SrZnC2N4 (space group P21/m), Ge_C center (site 1 of 2), 1 out of 8 by DFT-r2SCAN => a 3.595 angstrom, lattice parameter b 6.435 angstrom, unit-cell parameter c 10.36 angstrom, mean distance between the dopant and its 2 nearest neighbours 1.675 angstrom, change in average atomic volume 3.026 %
MnB2 (space group P6/mmm), N_B center, 1 out of 16 by DFT-PBEsol => a 2.955 angstrom, unit-cell parameter c 2.961 angstrom, mean distance between the dopant and its 3 nearest neighbours 1.581 angstrom, change in average atomic volume 0.710 %
Pd3Ni5Ge4 (space group Pm) by DFT-r2SCAN => a 5.055 angstrom, lattice parameter b 3.669 angstrom, unit-cell parameter c 8.435 angstrom
MgSb2P2O10 (space group P1) by DFT-HSE06 => a 5.407 angstrom, lattice parameter b 5.431 angstrom, unit-cell parameter c 8.035 angstrom